Calculated properties

r2SCAN gives Li7Ag2As3 in No. 9 a ρ of 4.50 g cm⁻³, an energy above the lowest-energy combination of other phases of 33 meV atom⁻¹ and an atomisation energy per atom of 2.73 eV per atom.

r2SCAN+rVV10 predicts that Bi3AsTe3 in No. 6 has a V/N of 33.7 Å³ per atom.

r2SCAN predicts that the (100) surface of Zn16S15 in I-43m has a γ_surf of 0.88 J/m^2.

r2SCAN+D4 predicts that ZnPTeO5F in No. 4 has a ΔEf of -1.88 eV per atom.

r2SCAN predicts that Co15Ni2Sn in No. 123 (remark: the magnetic order is undecided) has a magnetization M of 1.54 μB per atom.

HSE06 gives PrNdF6 in No. 5 (remark: 4f levels left out) a computed band gap of 9.95 eV.

r2SCAN+rVV10 gives a (01-15)-oriented surface of Hg7Zn8MnSe8S8 in No. 160 a γ_surf of 0.55 J/m^2.

r2SCAN predicts that LuSiO in No. 166 has a ρ of 7.48 g cm⁻³, an energy above the lowest-energy combination of other phases of 6 meV atom⁻¹ and an atomisation energy per atom of 6.27 eV per atom.